Simulation summary

[GGA-PBEsol] WZrSi2 (space group Pmc21), (010) surface plane, 10.0 Å thick film: near-Fermi-level density of states (DOS, window half-width ≈ 0.2 eV) = 0.691 states/eV per atom
[GGA-PBEsol] HfNi2Sb (space group P63/mmc), (10-10) surface plane, 7.2 Å thick film: near-Fermi-level density of states (DOS, window half-width ≈ 0.2 eV) = 0.581 states/eV per atom
[GGA-PBE] PtNiGeSi (space group Pmn21), (100) surface, 3.6 Å film: near-Fermi-level density of states (DOS, window half-width ≈ 0.2 eV) = 0.589 states/eV per atom
[PBE+D3(BJ)] AgAl5 (space group P2/m): near-Fermi-level density of states (DOS, window half-width ≈ 0.2 eV) = 0.350 states/eV per atom
[GGA-PBE] MnP-type nickel monosilicide, (001) surface plane, 14.0 Å thick film: near-Fermi-level density of states (DOS, window half-width ≈ 0.2 eV) = 0.408 states/eV per atom
[GGA-PBE] VW2Si6 (space group Immm), (001) surface plane, 9.5 Å thick film: near-Fermi-level density of states (DOS, window half-width ≈ 0.2 eV) = 0.524 states/eV per atom
[GGA-PBE] cobalt distannide (space group I4/mcm): near-Fermi-level density of states (DOS, window half-width ≈ 0.2 eV) = 0.531 states/eV per atom
[GGA-PBE] NbRu3Al2 (space group P-3m1), (10-10) surface plane, 7.5 Å thick film: near-Fermi-level density of states (DOS, window half-width ≈ 0.2 eV) = 0.606 states/eV per atom